Computed values

unsupported 8-cation-layer HfO2 (100) slab cleaved from the antipolar Pbca phase, clean slab, indexed to a 10.0 × 5.2 × 5.0 Å bulk cell by r2SCAN+rVV10 (remark: this method missed its lab check) -> surface relaxation of the metal-layer spacing d_1,2 compared with the bulk crystal (first layer outermost, mean of both surfaces) -2.2 %, surface relaxation of the metal-layer spacing d_2,3 compared with the bulk crystal (first layer outermost, mean of both surfaces) 0.2 %, surface relaxation of the metal-layer spacing d_3,4 compared with the bulk crystal (first layer outermost, mean of both surfaces) 0.0 %, surface relaxation of the metal-layer spacing d_4,5 compared with the bulk crystal (first layer outermost, mean of both surfaces) 0.1 %
slab model of the monoclinic ZrO2 (111) surface (P21/c, free-standing, 5 cation layers), H2O uptake: 4 per 49 Å² per face by r2SCAN+rVV10 (remark: not checked against measurements) -> surface relaxation of the metal-layer spacing d_1,2 compared with the bulk crystal (first layer outermost, mean of both surfaces) 0.2 %, surface relaxation of the metal-layer spacing d_2,3 compared with the bulk crystal (first layer outermost, mean of both surfaces) 0.2 %
slab model of the orthorhombic Pca21 Hf0.5Zr0.5O2 (011) surface (free-standing, 8 cation layers), polar direction c, Hf/Zr/Hf/Zr plane sequence, 1×2 slab cell, O²⁻ addition (positive face) and removal (negative face), 1 of each per 75 Å² cell by r2SCAN+rVV10 (remark: not checked against measurements) -> relaxation of the metal-layer spacing d_1,2 compared with the bulk crystal (first layer on the positive side of the polarization) -16.7 %, relaxation of the metal-layer spacing d_2,3 compared with the bulk crystal (first layer on the positive side of the polarization) 5.0 %, relaxation of the metal-layer spacing d_3,4 compared with the bulk crystal (first layer on the positive side of the polarization) -2.4 %, relaxation of the metal-layer spacing d_4,5 compared with the bulk crystal (first layer on the positive side of the polarization) 1.3 %, relaxation of the metal-layer spacing d_5,6 compared with the bulk crystal (first layer on the positive side of the polarization) -1.9 %, relaxation of the metal-layer spacing d_6,7 compared with the bulk crystal (first layer on the positive side of the polarization) 5.1 %